Calculated properties

Compound  System  Theory  Remark  ΔETS relative to the clean surface (gas-phase reference for both) [eV]
N2O(ads) → NO(ads) + N(ads) on acetylacetonate-covered Mo(110) (2.3 ligands/nm²)  1.75 nm² cell, acac: acetylacetonate  RPBE//rev-vdW-DF2  the layer has a lower arrangement that the search missed; the barrier may be too high, as the path starts above the reactants' lowest state; the layer rearranges into a higher form than its reference, and a lower one may exist; the clean surface's cell may differ in width; the clean surface's value is doubtful  0.57
dissociation of adsorbed HCOOH into adsorbed CHOH and O on Ru(10-15) with 1.8 preadsorbed ethylbenzene molecules per nm²  1.69 nm² cell, PhEt: ethylbenzene  optB88-vdW//rev-vdW-DF2  the same calculation in rev-vdW-DF2 missed its lab check on clean surfaces' barriers; the clean surface was searched harder than the layer; the clean surface's cell may differ in width  0.02